Computed values

| Compound | Symmetry | System | Theory | Remark | Result |
|---|---|---|---|---|---|
| Zr4GaSiC2 | P-6m2 | - | HSE | - | calculated band gap 0.0 eV |
| PbSi2CGe2 | Imm2, #44 | - | HSE | - | formation energy 0.5 eV/atom |
| KRhF6 (potassium rhodium fluoride) | R-3, #148 | at 15 GPa | HSE | doubtful | calculated band gap 1.7 eV |
| Sr2MgSe3 (strontium magnesium selenide) | Immm, #71 | - | WC | - | hole mass (harmonic mean over directions) 0.397 m_e; median energy of the optical transitions 5.380 eV |